rVV10 predicts that PbSiSb$_{2}$ (No. 160) has a D$_{calc}$ of 5.472 g/cm3, a mean distance to the closest neighbouring atom of 2.728 Å, a cell length a of 4.238 Å, a cell parameter along the c axis of 28.03 Å and a mean first-shell distance at the Sb site of 2.688 Å.
PBEsol gives ordered Ta$_{0.2}$Nb$_{0.8}$C (No. 187) a D$_{calc}$ of 8.971 g/cm3, a mean distance to the closest neighbouring atom of 2.256 Å, a cell length a of 3.027 Å, a cell parameter along the c axis of 14.29 Å and a mean distance d$_{avg}$ of the 6 nearest atoms from the C site of 2.257 Å.
LDA predicts that In$_{3}$AlB$_{2}$N$_{6}$ (No. 157) has a D$_{calc}$ of 6.116 g/cm3, a mean distance to the closest neighbouring atom of 1.745 Å, a cell length a of 5.350 Å, a cell parameter along the c axis of 5.225 Å and a mean distance d$_{avg}$ of the 4 nearest atoms from the B site of 1.695 Å.
PBE predicts that Pb$_{3}$Hf$_{3}$Al$_{2}$C$_{2}$ (No. 115) has a D$_{calc}$ of 9.140 g/cm3, a mean distance to the closest neighbouring atom of 2.487 Å, a cell length a of 4.265 Å, a cell parameter along the c axis of 12.34 Å and a mean first-shell distance at the Pb site of 3.133 Å.
PBE predicts that W$_{2}$CoNi (No. 47) has a D$_{calc}$ of 15.16 g/cm3, a mean distance to the closest neighbouring atom of 2.645 Å, a cell length a of 2.671 Å, a b of 3.732 Å, a cell parameter along the c axis of 5.332 Å and a mean distance d$_{avg}$ of the 12 nearest atoms from the W site of 2.659 Å.
As measured, AgTaO3 (perovskite type) has a density of 9.244 g/cm³ (X-ray cell volume). PBEsol gives AgTaO3 (R-3c) a D$_{calc}$ of 9.343 g/cm3, a mean distance to the closest neighbouring atom of 2.066 Å, a cell length a of 5.478 Å, a cell parameter along the c axis of 13.82 Å and a mean distance d$_{avg}$ of the 6 nearest atoms from the Ag site of 2.590 Å.
r2SCAN predicts that V$_{3}$AlC$_{2}$ (No. 194) has a D$_{calc}$ of 5.182 g/cm3, a mean distance to the closest neighbouring atom of 2.132 Å, a cell length a of 2.905 Å, a cell parameter along the c axis of 17.87 Å and a mean first-shell distance at the V site of 2.039 Å.
Experimentally, Au (Fm-3m) has a density of 19.32 g/cm³ (fcc, 273 K) and a = 4.079 Å (fcc, 298 K, X-ray diffraction). PBE predicts that face-centered cubic Au has a D$_{calc}$ of 18.23 g/cm3, a mean distance to the closest neighbouring atom of 2.939 Å, a cell length a of 4.156 Å and a mean distance d$_{avg}$ of the 12 nearest atoms from the Au site of 2.939 Å.